Calculated properties

Q: What does G₀W₀@HSE06 with spin-orbit coupling give for CdZnSnSb₂Te in P3m1, no. 156 (start: HSE06)?
A: The classification margin from one-shot GW is 0.12 eV, the E_inv (G0W0, negative for inverted bands) is -0.12 eV and the persistent inversion energy in the single-shot GW approximation is -0.12 eV.

Task: estimate the r2SCAN+rVV10 result for Ba₂CuSb in Fm3̄m, no. 225.
Answer: shear modulus of elasticity 17 GPa and Young's modulus E 44 GPa

Q: What does DFT-r2SCAN give for dicalcium uranate in P2₁/c, no. 14?
A: The ΔHf is -3.42 eV/atom.

Q: What does r2SCAN+U+rVV10 give for Bi₃NiO₆ in P1̄, no. 2?
A: The largest local moment is 1.70 Bohr magnetons, the net magnetization is 0.00 T and the ferromagnetic stabilization energy relative to the lowest competing magnetic order is -1 meV per magnetic atom.

Q: What does RPBE against the same mixture relaxed again give for Mn₂HgCd in I4/mmm, no. 139 (compare: mixture)?
A: The ΔE_RPBE vs. competing-phase mixture is 256 meV atom⁻¹.

Task: estimate the r2SCAN+U result for RbFeRh2O6 in R-3 (remark: the magnetic order is undecided).
Answer: net magnetization 0.30 Bohr magnetons per atom

Q: What does DFT-r2SCAN give for Ba₃Ir₂O₉ in P6₃/mmc, no. 194?
A: The spin-spiral energy gain over the lowest collinear state is 1.0 meV per magnetic atom, the twist rate of the spin spiral is 414 ° per nm, the spin-spiral period length 2π/q is 9 angstrom and the angle away from parallel or antiparallel alignment for the spiral's nearest rotating spins is 60 °.

Task: estimate the DFT-r2SCAN result for a Co₂(CN₂)N(100) slab in P4̄m2, no. 115.
Answer: electron work function 5.12 eV

Q: What does r2SCAN+rVV10 give for Ag₂Bi₂O₃ in P4/nmm, no. 129?
A: The volume is 17.7 Å³/atom.

Q: What does DFT-r2SCAN give for Ta₄B₃ in Cmcm, no. 63?
A: The net magnetization is 0.00 Bohr magnetons per atom.

Task: estimate the DFT-r2SCAN result for Sr₄Mo₃O₁₀ in I4/mmm, no. 139.
Answer: largest local moment 0.81 Bohr magnetons, net magnetization 0.00 T and absolute spin polarisation at the Fermi level 0.00 %

Q: What does r2SCAN+U give for a Mn₂TiTcO₆(100) slab in Pc, no. 7 (remark: may be polar)?
A: The E_surf is 1.46 J/m².

Task: estimate the r2SCAN+rVV10 result for La₂Pd₂S₅ in P2₁/m, no. 11.
Answer: ΔHf -1.47 eV/atom

Task: estimate the r2SCAN+rVV10 result for Sn₃GeTe₄ in I4̄3m, no. 217.
Answer: volume 30.4 Å³/atom

Q: What does DFT-r2SCAN give for lithium rhodate(IV) in C2/m, no. 12?
A: The magnitude of the largest tight-binding hopping matrix element of the frontier d bands is 0.297 eV, the variation in orbital energy among the frontier d orbitals is 0.03 eV, the bandwidth W of the frontier d states is 1.60 eV and the effective lattice dimensionality set by the strong intersite hopping amplitudes is 2.

Q: What does DFT-PBEsol give for CaIr2O5 in Pnnm (compare: mixture)?
A: The DFT energy gap at the PBEsol level is 0.00 eV.

Q: What does r2SCAN+U give for a Lu₃CuO₆(101) slab in Ibca, no. 73 (remark: may be polar)?
A: The E_surf is 1.42 J/m².

Q: What does DFT-PBEsol give for GeV₂N₄ in Fd3̄m, no. 227?
A: The volume is 9.7 Å³/atom.

Q: What does r2SCAN+U give for CaYNiFeO₆ in Pc, no. 7?
A: The volume is 10.7 Å³/atom.

Task: estimate the DFT-r2SCAN result for NiAs-type chromium(II) selenide.
Answer: net magnetization 2.00 Bohr magnetons per atom

Q: What does DFT-r2SCAN give for Tl₃HSe₂O₈ in C2/m, no. 12?
A: The bulk modulus is 30 GPa.

Q: What does DFT-r2SCAN give for Sn5Ge4 in P-3?
A: The ΔHf is 0.03 eV/atom.

Task: estimate the r2SCAN+rVV10 result for the (11-26) surface of MgTe in R-3m (remark: perhaps lowered by a distortion).
Answer: E_surf 0.07 J/m²

Task: estimate the DFT-r2SCAN result for a Na₂Hg₃Ge₂(112̄0) slab in R3̄m, no. 166.
Answer: IP 4.05 eV